DFT results

* WNiP2 (space group P6_3/mmc), structure optimized with r2SCAN: r2SCAN + Boltzmann transport with a constant mean free path (remark: this method missed its lab check; the bands' parts of the mean Hall coefficient nearly cancel, so unequal scattering could change even its sign) apparent carrier density from the size of the mean Hall coefficient at 295 K 2.09 ×10²² cm⁻³, Hall mobility at 295 K per nm of mean free path 1.41 cm²/(V s)
* the gas-phase dissociative ionization e⁻ + Si(NMe2)3 → Si(NMe2)2⁺ + NMe2 + 2 e⁻: ωB97M-V//ωB97X-D3(BJ) (remark: not checked against measurements) thermochemical threshold energy at 0 K 9.44 eV
* HfF4(100) surface, reaction Hf(CH3CN)* + 4 F* → Hf vacancy + HfF4(CH3CN)(g) at a top Hf atom (originally bonded to 6 F), 1.52 nm² supercell: rev-vdW-DF2//r2SCAN+rVV10 (remark: not checked against measurements) desorption energy of the etch product 3.44 eV
* aqueous cleavage of the Si-Cl bond of Si(OSiH3)(OH)2-Cl (a cluster model of SiO2 with leftover Cl) by F⁻, with 3 extra explicit water molecules and 1 M etchant, via an associative route: LC-ωPBE-D3(BJ)/SMD//B3LYP-D4 (remark: this method missed its lab check; the change with temperature is unreliable) log10 of the Eyring rate per bond in s⁻¹ (80 °C, 1 mol/L of etchant) 6.0
* a-ZrO2-coated a-Al2O3, O atom (bonded to 4 Zr at 2.08 to 2.73 Å; 1.8 Å into the amorphous ZrO2 from the interface) in a stack: r2SCAN ΔSCF on HSE06 geometries (remark: atoms' shifts narrowly missed their lab check; one small model of the interface) core-level O 1s binding-energy shift (relative to the mean line inside the amorphous ZrO2) -0.55 eV
* iridium vacancy diffusion along the Σ3(111)[1-10] STGB in CsCl-structured IrAl: r2SCAN (remark: not checked against measurements) migration barrier (along [1-10]) 2.00 eV, migration barrier (along [11-2]) 2.00 eV, migration barrier in the easiest direction minus the bulk's -2.77 eV, migration barrier in the easiest direction minus the bulk's, plus the segregation energy -1.55 eV
* otherwise H-covered Si(001)-2×1 with rebonded SB steps, reaction Si3H8(g) → Si2H5* + SiH3* (dissociative adsorption) at the two atoms of the upper terrace's last dimer (bare Si and bare Si), 4.73 nm² cell: r2SCAN+rVV10 zero-point correction to the activation barrier (from the adsorbed state) -0.01 eV, zero-point correction to the transition-state energy (relative to the separated reactants) -0.01 eV, zero-point correction to the adsorption energy before reaction 0.00 eV, zero-point correction to the reaction energy (from the separated reactants to the product) 0.05 eV
* calcium-doped ZrO2 in the polar Pca2_1 phase, Ca on 3.12% of cation sites with compensating V_O on 1.56% of O sites, (001) layer under equibiaxial strain of -2%, one Zr31CaO63 special quasi-random cell, domain-wall-free switching with interchange of spacer and polar sublayers: r2SCAN+rVV10 (remark: not checked against measurements) switching barrier 46.5 meV per formula unit, energy of the reversed state relative to the start, with the dopants left in place 24.1 meV per formula unit, spontaneous polarization (half the charge switched along c) 55.1 μC/cm²
* reaction Ru(dmbd)(CO)3* → Ru(CH3C(CH)C(CH2)CH3)(CO)3* + H* on Ru(0001) precovered with 7.5 NH per nm², 1.59 nm² cell, dmbd: 2,3-dimethylbutadiene: harmonic transition-state theory on RPBE//rev-vdW-DF2 (remark: may be too fast, as any rise to the separated fragments isn't counted) log10 of the reaction probability per collision from the gas (300 °C, if the layer doesn't block it) -19.3
* Pd vacancy on MnP-structured PdSi(001) with Si termination, bulk-terminated, minimum-surface-energy termination: r2SCAN (remark: this method missed its lab check on pure metals' adatoms; its lowest form is Si vacancy plus Pd vacancy plus Si adatom; a lower path may exist; a lower form of the defect may exist; may depend on the cell's size; this ideal face wouldn't be stable in equilibrium) migration barrier (along [010]) 1.88 eV, migration barrier counted from the lowest metastable state on its path (along [010]) 0.94 eV, saddle-point energy relative to the unreconstructed defect (along [010]) 1.77 eV
* amorphous Nb2O5 network, reaction Nb-O + H2O → Nb-OH + H-O of one molecule with one Nb-O bond, for one representative 2 Å Nb–O bond, attacked Nb coordinated by 6 O, leaving O by 2 Nb, Nb–O–Nb angle 163°: r2SCAN+rVV10 (remark: this method missed its lab check on reaction energies; a learned potential made the glass; other bonds change too; the search is unsure in glasses with a metal; the attacked bond doesn't fully break) free energy of reaction (each gas at 1 bar, 25 °C) 0.73 eV, free energy of reaction (each gas at 1 bar, 400 °C) 1.36 eV, free energy of reaction (each gas at 1 bar, 900 °C) 2.16 eV
* conversion of adsorbed NH3 and adsorbed fluorine into adsorbed NH2 and adsorbed HF on Cu(111): RPBE//rev-vdW-DF2 (remark: not checked against measurements) reaction energy (each species adsorbed separately) 0.60 eV
* gas-phase dissociative electron attachment e⁻ + GeEt2 → GeEt + C2H5⁻: r2SCAN-D4//ωB97X-D3(BJ) (remark: not checked against measurements) thermochemical threshold energy at 0 K 2.77 eV
* CsCl-structured polycrystalline RuAl metallization line with a 1 nm insulating liner, trench twice as deep as wide, 295 K, diffuse walls, grain length a third of the conductor's width: PBEsol + a Boltzmann-Landauer line model (remark: not checked against measurements; some of the line model's inputs missed their lab checks; the grain boundaries' resistance may not be converged; a grain boundary is taken without spin, though a magnetic state lies lower; another form of a grain boundary would change it) resistance per length (12 nm wide trench) 2290 Ω/μm
* (Zn, Ti)-codoped w-AlN with Zn on 25% and Ti on 25% of cation sites, 0 GPa, one Al24Zn12Ti12N48 quasirandom supercell, lowest of the unconstrained ferroelectric switching paths found, 48 formula units: PBEsol (remark: not checked against measurements; may be too low) switching barrier 72.4 meV per formula unit
* bcc W Σ3[1-10](55-4)/(-1-18) ATGB: RPBE (remark: the same calculation in r2SCAN missed its lab check) grain boundary energy 1.353 J/m²
* Si(001)-(2×1) with all other surface sites capped by H, reaction SiH3Cl(g) → SiH2Cl* + H* (dissociative adsorption) at the two atoms of one dimer (bare Ge and bare Ge), 2.36 nm² supercell: r2SCAN+rVV10 length of the new Si-Ge bond in the product 2.37 Å, length of the new H-Ge bond in the product 1.54 Å
* a free-standing (001) film of 6 cation layers cut from polar orthorhombic (Pca21) ZrO2, polar axis c, with 2 × (F⁻ added on the positive face and O replaced by F on the negative face) per 27 Å² cell, faces named by its polarization as cut: r2SCAN+rVV10 (remark: not checked against measurements; the film left that phase as it relaxed, and what it became depends on the search) mean cation Bader charge in cation layer 1 (counted from the polarization's positive face) 2.70 e, mean cation Bader charge in cation layer 2 (counted from the polarization's positive face) 2.67 e, mean cation Bader charge in cation layer 3 (counted from the polarization's positive face) 2.67 e, mean cation Bader charge in cation layer 4 (counted from the polarization's positive face) 2.67 e, mean cation Bader charge in cation layer 5 (counted from the polarization's positive face) 2.67 e, mean cation Bader charge in cation layer 6 (counted from the polarization's positive face) 2.70 e
* baddeleyite-type hafnium(IV) oxide, native Hf interstitial, total magnetization (μB): 0 for q = 0, 1 for q = -1: r2SCAN (remark: such values missed their lab check) relaxation energy (charge 0, from the geometry of charge -1) 0.66 eV
* the reaction CH2OH* → HCHO* + H* on Si-terminated PtSi(011) (axes b < a < c): optB88-vdW//rev-vdW-DF2 (remark: the same calculation in rev-vdW-DF2 missed its lab check) activation barrier from the adsorbed reactant 0.89 eV
* S + Bi system (two neutral atoms in free space), lowest state found, impact parameter b = 0, vs. E_cm: scalar-relativistic ωB97M-V (remark: not checked against measurements) distance of closest approach (at 300 eV) 0.863 Å, distance of closest approach (at 1000 eV) 0.619 Å, distance of closest approach (at 3000 eV) 0.4302 Å
* Al_i in amorphous Zn2SiO4, in charge state +1, mean value across supercells: DD-PBE0 on r2SCAN geometries (remark: not checked against measurements; a learned potential made the glass) barrier to migrate 10 Å from its lowest site 4.03 eV
* formation of Mo(HCl)NCl2* from Mo(NH)Cl3* on the Mo/N-terminated (001) surface of β-Mo2N: harmonic transition-state theory on r2SCAN+rVV10//rev-vdW-DF2 (remark: the same calculation in rev-vdW-DF2 missed its lab check on barriers; the program warned about an electronic state; no saddle was found on the path) log10 of the forward rate constant in s⁻¹ (200 °C) -9.1, log10 of the forward rate constant in s⁻¹ (300 °C) -4.9, log10 of the forward rate constant in s⁻¹ (400 °C) -1.9
* oxygen vacancy in amorphous Ga–Zn–O (Ga:Zn = 1:2), number of atoms: 156, sample index: 5: r2SCAN + transition-state theory (remark: a learned potential made the glass; not checked against measurements) log10 of the defect's diffusivity in cm²/s (charge +2, at 100 °C) -19.7, log10 of the defect's diffusivity in cm²/s (charge +2, at 200 °C) -15.4, log10 of the defect's diffusivity in cm²/s (charge +2, at 300 °C) -12.7, log10 of the defect's diffusivity in cm²/s (charge +2, at 400 °C) -10.8
* zirconium(III) nitride (space group Fm-3m), pure shear stress on the (111) plane in the [11-2] direction: r2SCAN (remark: past the first instability in r2SCAN) true shear stress (at 28% shear strain) 37.1 GPa, true shear stress (at 31.5% shear strain) 38.6 GPa, true shear stress (at 35% shear strain) 39.5 GPa, true shear stress (at 38.5% shear strain) 39.8 GPa, true shear stress (at 42% shear strain) 40.6 GPa, true shear stress (at 45.5% shear strain) 40.9 GPa
* (110) face of bare molybdenum, ordered monolayer of the amine C8H19N (R-NH2 → RNH2*, R = octyl), 2-molecule cell, 4.09 molecules/nm²: optB88-vdW on rev-vdW-DF2 geometries (remark: not checked against measurements) reaction energy per molecule (from the uncoated surface and the gas, negative if favourable) -1.91 eV
* 6-cation-layer α-Al2O3(11-20) slab (corundum, R-3c) in vacuum, 4 adsorbed H2O per face per 36 Å² surface unit cell, indices based on a 4.8 × 4.8 × 13.0 Å unit cell: one-shot HSE06 on r2SCAN+rVV10 orbitals and geometries (remark: not checked against measurements; some molecules are loosely bound and turn easily; sensitive to the arrangement of H) change in ionisation energy from the bare film (from the bulk band edge, mean of both faces) -2.25 eV
* gallium mononitride, substitutional F on the N site adjacent to H in an interstitial position, charge +1, C1 symmetry, local vibrational mode: the 2nd highest of 4: RPBE at r2SCAN's lattice harmonic wavenumber (72-site cell, one k-point) 982 cm-1
* TiN (100), bare, reaction [C5H4N]* + Mo(NtBu)2(NMe2)2 → NMe2* + [C5H4N]Mo(NtBu)2(NMe2)* (Mo(NtBu)2(NMe2)2 = bis(tert-butylimido)bis(dimethylamido)molybdenum) at a full inhibitor layer of pyridine (bound by pyridine → C5H4N* + ½ H2; 4.5 per nm²), in-plane cell area 1.78 nm², pressure of the gas 10 Pa: transition-state theory on rev-vdW-DF2//r2SCAN+rVV10 (remark: not checked against measurements; from a constrained structure, not a true saddle; the final products' energy is unknown; with estimated vibrations) log10 of the net rate per site in s⁻¹, ignoring competing reactions (150 °C) -65.2, log10 of the net rate per site in s⁻¹, ignoring competing reactions (250 °C) -54.1, log10 of the net rate per site in s⁻¹, ignoring competing reactions (350 °C) -46.6
* PH3 adsorbed on Ru/Si-terminated CsCl-type RuSi(110): RPBE//rev-vdW-DF2 (remark: the same calculation in rev-vdW-DF2 missed its lab check on binding energies; some starts fell apart, so it may be short-lived) harmonic free energy of adsorption at 10 Pa (200 °C) 0.26 eV, harmonic free energy of adsorption at 10 Pa (300 °C) 0.48 eV, harmonic free energy of adsorption at 10 Pa (400 °C) 0.70 eV
* amorphous SiO2 on amorphous InGaZnO4 (model 2), In atom (bonded to 5 O at 2.04 to 2.22 Å; 0.2 Å into the amorphous SiO2 from the interface) in a stack: PBEsol ΔSCF on HSE06 geometries (remark: atoms' shifts narrowly missed their lab check; one small model of the interface; includes this model's interface dipole) core-level In 3d binding-energy shift (relative to the mean line inside the amorphous InGaZnO4) 0.97 eV, initial-state part of the In 3d shift (relative to the mean line inside the amorphous InGaZnO4) 0.74 eV, final-state (screening) part of the In 3d shift (relative to the mean line inside the amorphous InGaZnO4) 0.23 eV
* electron-attachment-induced cleavage of vapor-phase SbCl2I into neutral SbClI and the atomic chlorine anion: CCSD(T)//ωB97X-D3(BJ) (remark: not checked against measurements) thermochemical threshold energy at 0 K -0.27 eV